Simulation summary

Compound & Symmetry & Method & Result \\
\hline
Ti2HfCN2 & P-3m1 & DFT (LDA) & single-crystal elastic constant C33 509.4 GPa; single-crystal elastic constant C44 221.0 GPa; Poisson's ratio from the Hill-averaged bulk and shear moduli 0.220; speed of sound (longitudinal, polycrystalline) 7.943 km s⁻¹; transverse acoustic velocity v$_T$ in polycrystalline form 4.758 km s⁻¹; elastic-constant Debye temperature T$_D$ 726.0 K \\
ordered Na$_{0.5}$Li$_{0.5}$Ta$_{0.5}$Nb$_{0.5}$O$_3$ & #146 & DFT-PBEsol & single-crystal elastic constant C33 217.0 GPa; single-crystal elastic constant C44 55.73 GPa; max. Γ phonon freq. (computed cell) 907.3 cm-1; alloy formation enthalpy from the R3 parent compounds Li$_2$TaNbO$_6$ and Na$_2$TaNbO$_6$ 17.28 meV atom⁻¹; Poisson's ratio from the Hill-averaged bulk and shear moduli 0.244; speed of sound (longitudinal, polycrystalline) 5.769 km s⁻¹ \\
Li$_4$PCl & #166 & DFT-PBEsol & single-crystal elastic constant C33 34.87 GPa; single-crystal elastic constant C44 12.22 GPa \\
ScGaAlInO$_6$ & #146 & DFT (LDA) & single-crystal elastic constant C33 260.4 GPa; single-crystal elastic constant C44 86.09 GPa; max. Γ phonon freq. (computed cell) 677.0 cm-1; alloy formation enthalpy from the R3 parent compounds ScGaAl$_2$O$_6$ and ScGaIn$_2$O$_6$ 9.542 meV atom⁻¹; Poisson's ratio from the Hill-averaged bulk and shear moduli 0.301; speed of sound (longitudinal, polycrystalline) 7.426 km s⁻¹ \\
ordered In$_{0.5}$Ga$_{0.5}$Se & #164 & DFT (LDA) & single-crystal elastic constant C33 34.91 GPa; single-crystal elastic constant C44 7.87 GPa; Poisson's ratio from the Hill-averaged bulk and shear moduli 0.272 \\
tantalum molybdenum nitride (TaMo$_3$N$_4$) & #164 & DFT-PBEsol & single-crystal elastic constant C33 793.8 GPa; single-crystal elastic constant C44 240.0 GPa; Poisson's ratio from the Hill-averaged bulk and shear moduli 0.244; speed of sound (longitudinal, polycrystalline) 7.912 km s⁻¹; transverse acoustic velocity v$_T$ in polycrystalline form 4.605 km s⁻¹; elastic-constant Debye temperature T$_D$ 706.0 K \\
WC-type NbN & P-6m2 & DFT-PBE & single-crystal elastic constant C33 761.7 GPa; single-crystal elastic constant C44 213.8 GPa \\
tantalum tungsten carbide (TaW$_2$C$_3$) & #187 & DFT-PBEsol & single-crystal elastic constant C33 919.7 GPa; single-crystal elastic constant C44 234.7 GPa; Poisson's ratio from the Hill-averaged bulk and shear moduli 0.234; speed of sound (longitudinal, polycrystalline) 6.760 km s⁻¹; transverse acoustic velocity v$_T$ in polycrystalline form 3.986 km s⁻¹; elastic-constant Debye temperature T$_D$ 598.5 K \\
indium vanadium carbide (InVC$_2$) & #186 & DFT-PBEsol & single-crystal elastic constant C33 228.8 GPa; single-crystal elastic constant C44 34.82 GPa; orientationally averaged effective hole mass (harmonic average) 0.703 m0 \\
ordered Sn$_{0.5}$Ge$_{0.25}$Si$_{0.25}$ & #115 & DFT-PBEsol & single-crystal elastic constant C33 87.08 GPa; single-crystal elastic constant C44 42.49 GPa; Poisson's ratio from the Hill-averaged bulk and shear moduli 0.249; Vickers hardness predicted by an empirical model 5.107 GPa \\
ordered Cs$_{0.25}$Rb$_{0.75}$Au & #123 & DFT (LDA) & single-crystal elastic constant C33 27.33 GPa; single-crystal elastic constant C44 15.12 GPa; Poisson's ratio from the Hill-averaged bulk and shear moduli 0.323 \\
MoSeTe & P63mc & rev-vdW-DF2 & single-crystal elastic constant C33 52.03 GPa; single-crystal elastic constant C44 19.17 GPa \\
Be-Mg compound Be$_3$Mg & #187 & DFT-r2SCAN & single-crystal elastic constant C33 219.1 GPa; single-crystal elastic constant C44 96.50 GPa \\
diindium pentatelluride (In$_2$Te$_5$) & #87 & DFT-PBEsol & single-crystal elastic constant C33 53.88 GPa; single-crystal elastic constant C44 12.15 GPa; max. Γ phonon freq. (computed cell) 187.3 cm-1; Poisson's ratio from the Hill-averaged bulk and shear moduli 0.192; speed of sound (longitudinal, polycrystalline) 2.541 km s⁻¹; transverse acoustic velocity v$_T$ in polycrystalline form 1.569 km s⁻¹ \\
PbSn$_4$SeTe$_4$ & #139 & DFT-PBE & single-crystal elastic constant C33 118.5 GPa; single-crystal elastic constant C44 16.33 GPa; Poisson's ratio from the Hill-averaged bulk and shear moduli 0.245 \\
tantalum tungsten molybdenum nitride (TaW$_2$Mo$_2$N$_5$) & #187 & DFT-PBE & single-crystal elastic constant C33 695.2 GPa; single-crystal elastic constant C44 116.7 GPa \\
ordered Mg$_{0.75}$Zn$_{0.25}$I$_2$ & #164 & rev-vdW-DF2 & single-crystal elastic constant C33 22.99 GPa; single-crystal elastic constant C44 5.65 GPa; max. Γ phonon freq. (computed cell) 255.9 cm-1; alloy formation enthalpy from the P-3m1 parent compounds MgI$_2$ and ZnI$_2$ 3.459 meV atom⁻¹; Poisson's ratio from the Hill-averaged bulk and shear moduli 0.266 \\
TiSn$_2$S$_3$Se$_3$ & #156 & DFT (LDA) & single-crystal elastic constant C33 35.92 GPa; single-crystal elastic constant C44 13.41 GPa; Poisson's ratio from the Hill-averaged bulk and shear moduli 0.244 \\
Ge9Si & R3m & DFT-PBE & single-crystal elastic constant C33 139.2 GPa; single-crystal elastic constant C44 42.11 GPa \\
ordered YAl$_{0.5}$Ga$_{0.5}$O$_3$ & #146 & DFT-r2SCAN & single-crystal elastic constant C33 144.8 GPa; single-crystal elastic constant C44 99.39 GPa; max. Γ phonon freq. (computed cell) 751.9 cm-1; Poisson's ratio from the Hill-averaged bulk and shear moduli 0.256; speed of sound (longitudinal, polycrystalline) 6.797 km s⁻¹; transverse acoustic velocity v$_T$ in polycrystalline form 3.895 km s⁻¹ \\
Cd$_2$HgSeTe$_2$ & #156 & PBE+D3 & single-crystal elastic constant C33 65.32 GPa; single-crystal elastic constant C44 10.61 GPa; Poisson's ratio from the Hill-averaged bulk and shear moduli 0.368 \\
InGaAlAs3 & P3m1 & DFT-PBEsol & single-crystal elastic constant C33 130.1 GPa; single-crystal elastic constant C44 30.85 GPa; Poisson's ratio from the Hill-averaged bulk and shear moduli 0.274; Vickers hardness predicted by an empirical model 5.282 GPa; speed of sound (longitudinal, polycrystalline) 4.786 km s⁻¹; transverse acoustic velocity v$_T$ in polycrystalline form 2.670 km s⁻¹ \\
In3GaTeSe3 & P3m1 & PBE+D3(BJ) & single-crystal elastic constant C33 35.32 GPa; single-crystal elastic constant C44 10.31 GPa; Poisson's ratio from the Hill-averaged bulk and shear moduli 0.274 \\
bismuth vanadate (BiVO$_4$) & #125 & DFT-PBEsol & single-crystal elastic constant C33 226.9 GPa; single-crystal elastic constant C44 54.88 GPa; Poisson's ratio from the Hill-averaged bulk and shear moduli 0.341; speed of sound (longitudinal, polycrystalline) 5.252 km s⁻¹; transverse acoustic velocity v$_T$ in polycrystalline form 2.582 km s⁻¹; elastic-constant Debye temperature T$_D$ 372.2 K \\
Na-Li-Sn compound Na$_2$LiSn & #194 & DFT-PBE & single-crystal elastic constant C33 30.06 GPa; single-crystal elastic constant C44 9.39 GPa \\
AgCuSn & I4/mmm & DFT-PBEsol & single-crystal elastic constant C33 164.1 GPa; single-crystal elastic constant C44 9.85 GPa; Poisson's ratio from the Hill-averaged bulk and shear moduli 0.398; speed of sound (longitudinal, polycrystalline) 3.580 km s⁻¹; transverse acoustic velocity v$_T$ in polycrystalline form 1.475 km s⁻¹; elastic-constant Debye temperature T$_D$ 190.2 K \\
ordered Sc$_{0.6}$In$_{0.4}$N & #166 & DFT (LDA) & single-crystal elastic constant C33 392.8 GPa; single-crystal elastic constant C44 101.2 GPa; Poisson's ratio from the Hill-averaged bulk and shear moduli 0.255; speed of sound (longitudinal, polycrystalline) 7.770 km s⁻¹; transverse acoustic velocity v$_T$ in polycrystalline form 4.457 km s⁻¹; elastic-constant Debye temperature T$_D$ 655.0 K \\
Fe2Co3Al & P4/mmm & DFT-PBE & single-crystal elastic constant C33 267.8 GPa; single-crystal elastic constant C44 132.9 GPa; highest spin magnetic moment among all atomic sites 2.783 Bohr magnetons \\
BiSbSTe$_2$ & #160 & DFT (LDA) & single-crystal elastic constant C33 61.57 GPa; single-crystal elastic constant C44 40.39 GPa \\
SnPbZrTiO$_6$ & #160 & r2SCAN+rVV10 & single-crystal elastic constant C33 206.7 GPa; single-crystal elastic constant C44 31.45 GPa; max. Γ phonon freq. (computed cell) 809.7 cm-1; Poisson's ratio from the Hill-averaged bulk and shear moduli 0.344; speed of sound (longitudinal, polycrystalline) 5.365 km s⁻¹; transverse acoustic velocity v$_T$ in polycrystalline form 2.616 km s⁻¹ \\
LaB2C2 & P4/mbm & DFT-PBEsol & single-crystal elastic constant C33 225.1 GPa; single-crystal elastic constant C44 94.57 GPa; Poisson's ratio from the Hill-averaged bulk and shear moduli 0.215; speed of sound (longitudinal, polycrystalline) 7.873 km s⁻¹; transverse acoustic velocity v$_T$ in polycrystalline form 4.743 km s⁻¹; elastic-constant Debye temperature T$_D$ 695.2 K \\
Cs$_2$HI & #127 & DFT-PBE & single-crystal elastic constant C33 24.36 GPa; single-crystal elastic constant C44 3.24 GPa; max. Γ phonon freq. (computed cell) 581.1 cm-1 \\